## Al2SeS [R3m]
DFT-LDA results
lowest optical phonon at the zone centre (negative if imaginary): 73.45 cm⁻¹